Q: What does r2SCAN ΔSCF give for an In atom (with a share of the trapped electrons; neighbours O at 2.10, 2.16 and 2.25 Å; nearest metal In at 2.81 Å; 2.71 Å from the defect) at interstitial H (charge -1; as a hydroxyl; nearest metals Zn at 2.4 Å, Zn at 2.5 Å, In at 2.7 Å, In at 2.8 Å and Ga at 3.2 Å) in amorphous InGaZnO4 (cooled at 270 K/ps) (remark: not checked against measurements; a learned potential made the glass; metals trap two of the electrons, and in HSE06 such forms are almost never as stable as charge +1; without the cell's charged background, about 0.2 eV higher per unit of positive charge)?
A: The In 3d binding energy relative to the average for indium in the defect-free film is -0.55 eV.